Q: What does LAK on r²SCAN geometries give for an O atom (bonded to 1 In, 1 Ga and 1 Zn; 3.82 Å from the defect) at interstitial H (charge -1; as a hydroxyl; nearest metals In at 2.6 Å, In at 2.6 Å, Ga at 2.6 Å, In at 3.0 Å and In at 3.1 Å) in amorphous In-Ga-Zn oxide (In:Ga:Zn = 2:1:1) (remark: such values missed their lab check; a learned potential made the glass; it may ionize in a larger cell; metals trap two of the electrons, and in HSE06 such forms are almost never as stable as charge +1; includes a lasting rearrangement of the glass)?
A: The oxygen-17 quadrupolar coupling C_Q is 5.08 MHz.

Task: estimate the LAK on r²SCAN geometries result for an O atom (bonded to 2 In and 1 Ga at 1.85 to 2.14 Å) (the higher in coupling of 2 such) in amorphous InGaZnO4 (a-InGaZnO4) (quenched structure 4, no defects) (remark: such values missed their lab check; a learned potential made the glass).
Answer: oxygen-17 quadrupolar coupling C_Q 5.03 MHz

Task: estimate the LAK on r²SCAN geometries result for an O atom (bonded to 2 Ga and 2 Zn at 1.89 to 2.25 Å) in amorphous indium gallium zinc oxide with an atomic ratio of In:Ga:Zn = 1:3:2 (quenched structure 4, no defects) (remark: such values missed their lab check; a learned potential made the glass).
Answer: oxygen-17 quadrupolar coupling C_Q -2.29 MHz

Q: What does LAK on r²SCAN geometries give for an O atom (of a hydroxyl; neighbours Zn at 2.01 Å (which has 5 O), Zn at 2.04 Å (4 O), Zn at 2.08 Å (5 O); H at 1.007 Å; 1.01 Å from the defect) at interstitial H (charge +1; as a hydroxyl; nearest metals Zn at 2.3 Å, Zn at 2.3 Å, Zn at 2.5 Å, In at 2.6 Å and In at 2.7 Å) in amorphous indium gallium zinc oxide with an atomic ratio of In:Ga:Zn = 3:1:2 (remark: such values missed their lab check; a learned potential made the glass)?
A: The oxygen-17 quadrupolar coupling C_Q is -3.91 MHz and the asymmetry ηQ of the quadrupole coupling tensor is 0.73.

Q: What does HSE06 on r²SCAN geometries give for an O atom (bonded to 2 In and 1 Ga; 2.98 Å from the defect) at interstitial H (charge +1; as a hydroxyl; nearest metals Ga at 2.5 Å, In at 2.6 Å, In at 2.6 Å, In at 2.9 Å and In at 2.9 Å) in indium gallium oxide (amorphous, 1 In per 2 Ga) (remark: such values missed their lab check; a learned potential made the glass; includes a lasting rearrangement of the glass)?
A: The oxygen-17 quadrupolar coupling C_Q is 6.27 MHz.

Q: What does DFT (r2SCAN) give for an O atom (bonded to 4 In at 2.06 to 2.24 Å) in amorphous In-Zn oxide (In:Zn = 5:1) (defect-free, quenched sample 2) (remark: such values missed their lab check; a learned potential made the glass)?
A: The oxygen-17 quadrupolar coupling C_Q is 2.17 MHz and the asymmetry ηQ of the quadrupole coupling tensor is 0.46.

Q: What does HSE06 on r²SCAN geometries give for an O atom (bonded to 1 In, 1 Ga and 1 Zn; 2.80 Å from the defect) at an O vacancy holding one H (charge +1; as H on metal; the missing O was bonded to 2 In and 2 Zn; nearest metals Zn at 1.9 Å, In at 2.1 Å, In at 2.5 Å, Zn at 3.0 Å and Ga at 3.4 Å) in amorphous indium gallium zinc oxide with an atomic ratio of In:Ga:Zn = 1:1:2 (remark: such values missed their lab check; a learned potential made the glass)?
A: The oxygen-17 quadrupolar coupling C_Q is 4.55 MHz.

Task: estimate the LAK on r²SCAN geometries result for an O atom (bonded to 2 In and 2 Zn at 1.95 to 2.19 Å) in amorphous In-Ga-Zn oxide (In:Ga:Zn = 4:2:3) (defect-free, quenched sample 1) (remark: such values missed their lab check; a learned potential made the glass).
Answer: oxygen-17 quadrupolar coupling C_Q -2.15 MHz

Q: What does DFT (r2SCAN) give for an O atom (bonded to 3 Ga; 2.64 Å from the defect) at interstitial H (charge -1; as H on metal; nearest metals Ga at 1.5 Å, Ga at 3.0 Å, Ga at 3.1 Å, Ga at 3.1 Å and Ga at 3.2 Å) in amorphous Ga2O3 (remark: such values missed their lab check; a learned potential made the glass; usually not the lowest form at this charge)?
A: The oxygen-17 quadrupolar coupling C_Q is 6.32 MHz and the asymmetry ηQ of the quadrupole coupling tensor is 0.29.

Q: What does r²SCAN with semicore states give for an O atom (bonded to 2 In and 1 Zn at 1.91 to 2.12 Å) in amorphous In-Ga-Zn oxide (In:Ga:Zn = 3:2:1) (defect-free, quenched sample 1) (remark: such values missed their lab check; a learned potential made the glass)?
A: The oxygen-17 quadrupolar coupling C_Q is 4.86 MHz.

Q: What does LAK on r²SCAN geometries give for an O atom (bonded to 2 In and 2 Zn at 1.98 to 2.24 Å) in amorphous indium gallium zinc oxide with an atomic ratio of In:Ga:Zn = 5:1:3 (quenched structure 4, no defects) (remark: such values missed their lab check; a learned potential made the glass; the sign means little, as η is near 1)?
A: The oxygen-17 quadrupolar coupling C_Q is -1.52 MHz.

Task: estimate the DFT (r2SCAN) result for an O atom (bonded to 2 In and 1 Ga at 1.83 to 2.15 Å) in indium gallium oxide (amorphous, 1 In per 1 Ga) (quenched structure 3, no defects) (remark: such values missed their lab check; a learned potential made the glass).
Answer: oxygen-17 quadrupolar coupling C_Q 4.71 MHz and asymmetry ηQ of the quadrupole coupling tensor 0.46

Task: estimate the LAK on r²SCAN geometries result for an O atom (bonded to 2 In and 1 Ga; 3.68 Å from the defect) at interstitial H (charge -1; as H on metal; nearest metals Zn at 1.6 Å, Zn at 1.9 Å, Zn at 2.8 Å, Zn at 3.0 Å and In at 3.1 Å) in amorphous indium gallium zinc oxide with an atomic ratio of In:Ga:Zn = 2:1:3 (remark: such values missed their lab check; a learned potential made the glass; the structure isn't a minimum in HSE06; usually not the lowest form at this charge).
Answer: oxygen-17 quadrupolar coupling C_Q 4.27 MHz

Task: estimate the LAK on r²SCAN geometries result for an O atom (bonded to 3 In and 1 Zn at 2.01 to 2.41 Å) in amorphous indium gallium zinc oxide with an atomic ratio of In:Ga:Zn = 4:1:1 (quenched structure 1, no defects) (remark: such values missed their lab check; a learned potential made the glass).
Answer: oxygen-17 quadrupolar coupling C_Q 1.40 MHz

Q: What does LAK on r²SCAN geometries give for an O atom (bonded to 4 In and 1 Zn; 2.66 Å from the defect) at an O vacancy holding one H (charge -1; as H on metal; the missing O was bonded to 2 In and 2 Zn; nearest metals Zn at 2.0 Å, In at 2.3 Å, In at 2.4 Å, Ga at 2.5 Å and Zn at 2.6 Å) in amorphous indium gallium zinc oxide with an atomic ratio of In:Ga:Zn = 3:1:1 (remark: such values missed their lab check; a learned potential made the glass; it may ionize in a larger cell; metals trap two of the electrons, and in HSE06 such forms are almost never as stable as charge +1)?
A: The oxygen-17 quadrupolar coupling C_Q is -2.06 MHz.

Task: estimate the HSE06 on r²SCAN geometries result for an O atom (bonded to 1 In and 3 Zn at 1.98 to 2.12 Å) in amorphous In-Zn oxide (In:Zn = 1:3) (defect-free, quenched sample 4) (remark: such values missed their lab check; a learned potential made the glass; the sign means little, as η is near 1).
Answer: oxygen-17 quadrupolar coupling C_Q -1.42 MHz

Q: What does HSE06 on r²SCAN geometries give for an O atom (bonded to 3 Zn at 1.85 to 1.94 Å) in amorphous indium gallium zinc oxide with an atomic ratio of In:Ga:Zn = 1:3:6 (quenched structure 3, no defects) (remark: such values missed their lab check; a learned potential made the glass)?
A: The oxygen-17 quadrupolar coupling C_Q is 4.90 MHz.

Task: estimate the DFT (r2SCAN) result for an O atom (bonded to 2 In, 1 Ga and 1 Zn at 1.87 to 2.31 Å) in amorphous indium gallium zinc oxide with an atomic ratio of In:Ga:Zn = 2:3:1 (quenched structure 1, no defects) (remark: such values missed their lab check; a learned potential made the glass).
Answer: oxygen-17 quadrupolar coupling C_Q 3.25 MHz and asymmetry ηQ of the quadrupole coupling tensor 0.24

Q: What does HSE06 on r²SCAN geometries give for an O atom (bonded to 1 In and 3 Zn; 3.87 Å from the defect) at interstitial H (charge +1; as a hydroxyl; nearest metals Zn at 2.4 Å, Zn at 2.5 Å, Zn at 2.5 Å, Zn at 2.6 Å and Zn at 2.7 Å) in indium zinc oxide (amorphous, 1 In per 5 Zn) (remark: such values missed their lab check; a learned potential made the glass; includes a lasting rearrangement of the glass)?
A: The oxygen-17 quadrupolar coupling C_Q is -1.64 MHz.

Q: What does DFT (r2SCAN) give for an O atom (bonded to 3 In; 3.45 Å from the defect) at an O vacancy (charge +2; the missing O was bonded to 4 In; nearest metals In at 2.5 Å, In at 2.6 Å, In at 2.6 Å, In at 2.8 Å and In at 3.3 Å) in amorphous In2O3 (remark: such values missed their lab check; a learned potential made the glass)?
A: The oxygen-17 quadrupolar coupling C_Q is 3.42 MHz and the asymmetry ηQ of the quadrupole coupling tensor is 0.70.

Task: estimate the LAK on r²SCAN geometries result for an O atom (bonded to 3 In and 1 Ga; 3.12 Å from the defect) at an O vacancy holding one H (charge +1; as H on metal; the missing O was bonded to 2 In and 1 Ga; nearest metals Ga at 1.9 Å, In at 2.0 Å, In at 2.1 Å, Ga at 3.4 Å and In at 3.6 Å) in indium gallium oxide (amorphous, 2 In per 1 Ga) (remark: such values missed their lab check; a learned potential made the glass).
Answer: oxygen-17 quadrupolar coupling C_Q -1.09 MHz

Q: What does DFT (r2SCAN) give for an O atom (bonded to 3 In and 1 Ga; to 2 In and 1 Ga without the defect; 3.30 Å from the defect) at interstitial H (charge -1; as a hydroxyl; nearest metals In at 2.6 Å, In at 2.7 Å, In at 2.7 Å, Zn at 2.8 Å and Ga at 2.9 Å) in amorphous indium gallium zinc oxide with an atomic ratio of In:Ga:Zn = 5:1:6 (remark: such values missed their lab check; a learned potential made the glass; metals trap two of the electrons, and in HSE06 such forms are almost never as stable as charge +1; includes a lasting rearrangement of the glass)?
A: The oxygen-17 quadrupolar coupling C_Q is 2.20 MHz and the asymmetry ηQ of the quadrupole coupling tensor is 0.35.

Task: estimate the r²SCAN with semicore states result for an O atom (bonded to 3 In and 1 Zn at 2.02 to 2.35 Å) in amorphous In-Ga-Zn oxide (In:Ga:Zn = 2:2:1) (defect-free, quenched sample 2) (remark: such values missed their lab check; a learned potential made the glass).
Answer: oxygen-17 quadrupolar coupling C_Q -2.36 MHz

Task: estimate the LAK on r²SCAN geometries result for an O atom (bonded to 3 In and 1 Ga; 1.78 Å from the defect) at an O vacancy (charge +2; the missing O was bonded to 2 In and 1 Ga; nearest metals In at 2.1 Å, Ga at 2.4 Å, In at 2.8 Å, In at 3.1 Å and In at 3.5 Å) in indium gallium oxide (amorphous, 3 In per 1 Ga) (remark: such values missed their lab check; a learned potential made the glass; includes a lasting rearrangement of the glass).
Answer: oxygen-17 quadrupolar coupling C_Q -2.26 MHz